First-principles data

| crystal | system | method | remark | result |
|---|---|---|---|---|
| short-circuited SrRuO3/BaTiO3/SrRuO3 (001) capacitor with a tetragonal P4mm film and RuO2-terminated electrodes | 13 cation planes thick, ending in BaO, cubic perovskite SrRuO3 strained to fit the film, abrupt single-domain model, planes counted from the interface that the polarization points away from | r²SCAN+rVV10 | not checked against measurements | mean cation Bader charge q_Bader in cation plane 13 1.57 e |
| metal–ferroelectric–metal stack (P4mm BaTiO3 (001) film, TiN (001) electrodes, short-circuited) | 16 cation planes thick, ending in TiO2 below and BaO above, rock-salt TiN strained to fit the film, abrupt single-domain model, polarized away from the top interface, planes counted from the interface that the polarization points away from | r²SCAN+rVV10 | not checked against measurements; the electrode is strained by up to 6.1% | mean cation Bader charge q_Bader in cation plane 13 1.56 e; mean cation Bader charge q_Bader in cation plane 14 2.27 e; mean cation Bader charge q_Bader in cation plane 15 1.56 e; mean cation Bader charge q_Bader in cation plane 16 2.08 e |
| a shorted capacitor of tetragonal (P4mm) KNbO3 (001) between Ni-ended NiAl(001) electrodes | 17 cation planes thick, ending in NbO2, CsCl-type NiAl strained to fit the film, abrupt single-domain model, planes counted from the interface that the polarization points away from | r²SCAN+rVV10 | not checked against measurements | mean cation Bader charge q_Bader in cation plane 13 2.84 e; mean cation Bader charge q_Bader in cation plane 14 0.83 e; mean cation Bader charge q_Bader in cation plane 15 2.82 e; mean cation Bader charge q_Bader in cation plane 16 0.83 e; mean cation Bader charge q_Bader in cation plane 17 2.43 e |
| shorted ferroelectric capacitor with P4mm PbTiO3(001) meeting the terminal Rh plane of RhAl(001) at both interfaces | 16 cation planes thick, ending in TiO2 below and PbO above, CsCl-type RhAl strained to fit the film, abrupt single-domain model, polarized toward the top interface, planes counted from the interface that the polarization points away from | r²SCAN+rVV10 | not checked against measurements; the electrode is strained by up to 7.8% | mean cation Bader charge q_Bader in cation plane 13 2.29 e; mean cation Bader charge q_Bader in cation plane 14 1.43 e; mean cation Bader charge q_Bader in cation plane 15 2.29 e; mean cation Bader charge q_Bader in cation plane 16 1.06 e |